According to PBEsol, zinc blende SiGe has a bulk modulus of 82 GPa.

According to PBEsol, InB3N4 (space group P-43m) has a bulk modulus of 278 GPa.

At the PET-OMat-S (machine-learned potential) level, TiMo3 (space group P4/mmm, tetragonal) shows a bulk modulus of 210 GPa.

According to PET-OMAD-S (machine-learned potential), SrPd2P2 (space group Fmmm) has a bulk modulus of 113 GPa.

At the WC level, KTiS2 (space group P-3m1) shows a bulk modulus of 67 GPa.

At the PBEsol level, Sr3PbTe4 (space group Pm-3m, cubic) shows a bulk modulus of 37 GPa.

According to PBEsol, V3CdN (space group Pm-3m, cubic) has a bulk modulus of 213 GPa.

At the PBEsol level, HfFeSi (space group Pnma, orthorhombic) shows a bulk modulus of 198 GPa.